DFT results

[DFT (r2SCAN)] O vacancy with added H near the interface of SiO2 on the polar faces of 4H-SiC (model 3), 0.8 Å into the amorphous SiO2 from interface 1, the Si face (0001) of 4H-SiC against SiO2 (remark: one site in one model; not checked against measurements): binding energy (positive if bound) relative to interstitial H 5.0 Å into the amorphous SiO2 (Fermi level at the VBM of 4H-SiC) = 0.68 eV, binding energy (positive if bound) relative to interstitial H 5.0 Å into the amorphous SiO2 (Fermi level at mid-gap of 4H-SiC) = 0.68 eV